Task: estimate the HSE06-D3(BJ)//r2SCAN+rVV10 result for the reaction O-Zr(NMe2)3* → O-ZrH(NMe2)2* + MeN=CH2 (β-hydride elimination; following O-H* + Zr(NMe2)4 → O-Zr(NMe2)3* + HNMe2; the grafted Zr is bonded to two O of the surface) on hydroxylated monoclinic ZrO2(-111) surface bearing 4.5 bridging OH per nm² (simulation cell of area 1.33 nm²) (remark: not checked against measurements).
Answer: reaction barrier 1.94 eV, backward activation energy from the adsorbed product complex 0.21 eV and largest energy rise from any state to any later state along the reaction coordinate, including product desorption 2.54 eV

Q: What does spin-polarized r2SCAN+rVV10 on geometries relaxed without spin give for the TiN/o-Hf0.5Zr0.5O2/TiN stack in short circuit ((001)-oriented Pca2_1 film, Ti-terminated (111) electrodes) (8 cation planes thick, ordered alloy, rock-salt TiN strained to fit the film, abrupt single-domain model, polarization counted from cubic fluorite, with Pt in place of the metal of the electrode's first plane at its top interface, at the top electrode) (remark: the same calculation in r2SCAN+rVV10 missed its lab check; an electrode reconstructed; includes any change in the interface's bonding)?
A: The electron barrier with polarization pointing away from the electrode minus that with it pointing toward the electrode is -0.25 eV.

Q: What does r2SCAN+rVV10 give for the band of the scissor of NH2 bonded to Si (4 modes per cell) at the reacting site before the step N-H* + HfCl4 → N-HfCl3* + HCl on amorphous Si3N4 at surface coverages of 4.3 nm⁻² for NH2 and 4.3 nm⁻² for NH (simulation cell of 1.2 nm²) (remark: not checked against measurements; one small patch, and a learned potential made the glass)?
A: The per-cell infrared absorption intensity for light polarized normal to the surface is 97 km/mol.

Task: estimate the r²SCAN result for Ge on Si's site near the interface of SiO2 on Si0.75Ge0.25(110) strained to Si (1.1 Å into the amorphous SiO2 from interface 1, at a site bonded to 4 O, Fermi level at the VBM of Si0.75Ge0.25, against Ge and Si) (remark: one site in one model; not checked against measurements).
Answer: defect formation energy in charge state 0 3.77 eV

Task: estimate the r2SCAN+rVV10 result for S/TiN(100) with 1.4 S atoms nm⁻² adsorbed on the originally clean surface (cell area 0.71 nm²) (remark: a rebuilt layer, which a real surface needn't reach).
Answer: back-bond scission count per cell 1

Q: What does HSE06 at r2SCAN's lattice give for the N–F complex (NO–FO) in B4 zinc monoxide (charge state +1, Cs symmetry)?
A: The interatomic distance d_N–Zn from the defect N, averaged over 2 adjacent Zn atoms is 1.924 Å and the interatomic distance d_F–Zn from the defect F, averaged over 3 adjacent Zn atoms is 2.148 Å.

Task: estimate the PBEsol result for (Ca, Zr) co-doped layered hexagonal AlN with 8.33% Ca and 8.33% Zr on the cation sites, layers held flat (in-plane cell vectors of the wurtzite phase's (0001) plane scaled by +3% biaxial strain, one special quasi-random Al40Ca4Zr4N48 cell) (remark: not checked against measurements).
Answer: cell length a 3.310 Å and cell parameter c 4.395 Å

Q: What does r2SCAN ΔSCF on HSE06 geometries give for an O atom (bonded to 1 Si at 1.61 Å, 1 Zn at 1.97 Å and 1 In at 2.37 Å; 5.7 Å from the defect's centre; 0.1 Å into the amorphous SiO2 from the interface) at an O vacancy with added H (charge +1; 1.0 Å into the amorphous InGaZnO4 from the interface) in a stack of a-SiO2/a-InGaZnO4 stack (model 2) (remark: atoms' shifts narrowly missed their lab check; one small model of the interface; includes a wider rearrangement of the stack; includes this model's interface dipole)?
A: The E_B − ⟨E_B⟩ for O 1s (average taken inside the amorphous InGaZnO4 without the defect) is 0.50 eV.

Task: estimate the LDA on r2SCAN+rVV10 geometries result for a short-circuited Ru(0001)/ZrO2(111)/Ru(0001) capacitor with a polar Pca2_1 film (6 cation planes thick, hcp Ru strained to fit the film, abrupt single-domain model, polarization counted from cubic fluorite, polarized from bottom to top, with one O vacancy just above cation plane 1 from the bottom (by its place in the cubic fluorite), on a site that is threefold in the bulk, one per 46 Å², neutral cell) (remark: not checked against measurements; the vacancy moved to another sort of site, and these values are for that one).
Answer: vacancy formation energy E_f (O2 reference at 0 K, no correction) 3.84 eV

Q: What does rev-vdW-DF2 on r2SCAN+rVV10 geometries give for one NO molecule in a-SiO2 with OH:Si = 1:6 (Si36O75H6 cell) (most favorable site in one cell, center to nearest glass atom 3.09 Å before insertion, shortest contact after insertion 2.79 Å for N–H) (remark: not checked against measurements; the glass is a bond-switching model; the search can miss sites where the gas takes an electron or reacts)?
A: The solution energy (relative to the free gas, negative if bound) is -0.28 eV.

Task: estimate the r2SCAN-D4//ωB97X-D3(BJ) result for the protonolysis reaction Nb(CH3)3Cl2(g) + N2H4(g) → Nb(NH2NH)(CH3)3Cl(g) + HCl(g) (remark: the same calculation in ωB97M-V missed its lab check on activation energies; a lower saddle may exist; a far lower saddle may exist).
Answer: ΔH‡ (298 K, singlet path, vs. separated reactants) 17.1 kJ/mol

Task: estimate the HSE06 on r2SCAN geometries result for an O atom (bonded to 4 In; 2.78 Å from the defect) at an O vacancy holding one H (charge +1; as H on metal; the missing O was bonded to 4 In; nearest metals In at 2.3 Å, In at 2.4 Å, In at 2.5 Å, In at 2.5 Å and In at 3.0 Å) in glassy In2O3 (remark: such values missed their lab check; a learned potential made the glass).
Answer: ¹⁷O quadrupole coupling C_Q (eQV_zz/h) 2.18 MHz

Task: estimate the RPBE on rescaled rev-vdW-DF2 geometries result for outward hopping of O atoms at the NiSi(010) surface with Ni/Si termination (b < a < c setting, 1.7 O/nm², from the most stable site 2.15–4.3 Å deep to the most stable site within 2.15 Å of the surface) (remark: not checked against measurements; metastable, as a structure with a displaced host atom lies lower; the saddle leads to a state with a displaced host atom).
Answer: zero-point-exclusive overall barrier height 0.10 eV

Q: What does HSE06-D3(BJ) give for the band of the rock of NH2 bonded to Hf (mixed with the Hf-N stretch of NH2 bonded to Hf; 2 modes per cell) at the reacting site after the step O-HfBr3* + NH3 → O-HfBr2(NH2)* + HBr (earlier: HfBr4 binds at O-H and loses Br as HBr) on hydroxylated (101) face of α-cristobalite SiO2 with 4.9 OH nm⁻² present as single silanols (simulation cell of 1.6 nm²) (remark: such values missed their lab check in r2SCAN+rVV10; the product may have lower forms; less sure, as it couples to atoms that were held)?
A: The mean harmonic wavenumber weighted by IR intensity is 603 cm⁻¹.

Task: estimate the r²SCAN result for Zn2SnO4 (P4122) with Zr on 3.12% of the Zn sites (7.7×10²⁰ cm⁻³) (periodic array of neutral dopants, site beside 6 O, at the undoped r2SCAN lattice, site symmetry 2) (remark: not checked against measurements; another form is close in energy, and other methods may prefer it).
Answer: mean nearest-neighbour distance of zirconium 2.110 Å, minimum nearest-neighbor bond length d_min of Zr 2.020 Å, max. Zr NN distance 2.215 Å, off-centre displacement of zirconium 0.11 Å, average nearest-neighbor distance of the replaced atom in the undoped crystal 2.123 Å and mean linear eigenstrain of the cell 0.474 %

Task: estimate the HISS result for In vacancy with added H near the amorphous HfO2/amorphous In2O3 interface (depth in a-In2O3 = 0.8 Å, relative to interface 1) (remark: one site in one model; a metastable level in HSE06; the glass itself may hold the carrier; involves a charge at which the stack's own anions bond to each other; the same calculation in HSE06 missed its lab check).
Answer: E_t − E_v (+2/+1), a-In2O3 2.31 eV